| crystal | case | theory | average Born effective charge of Al [e] | average Born effective charge of Zr [e] | average Born effective charge of O [e] | average Born effective charge of Cl [e] |
|---|---|---|---|---|---|---|
| m-ZrO<sub>2</sub> (space group P21/c) with substitutional Al at 3.12% of cation sites and Cl at 1.56% of anion sites | cell and ions relaxed to zero stress, single Zr<sub>31</sub>AlO<sub>63</sub>Cl SQS cell | r²SCAN+rVV10 | 3.37 | 5.28 | -2.64 | -1.15 |